Computed values

monoclinic CaFeOSe in P2₁; DFT (PBEsol); net magnetic moment μ: 0.00 μB/atom
Ba2ScBiZr2O9 in Cmmm; HSE06 hybrid DFT; calculated Eg: 3.15 eV
orthorhombic B₄O₇Zn in Cmcm; MS1 (remark: doubtful: the cell isn't fully relaxed); heat of formation: -2.31 eV atom⁻¹
hexagonal CuSnSr in P6₃/mmc; r2SCAN meta-GGA; volume per atom: 27.2 Å³ per atom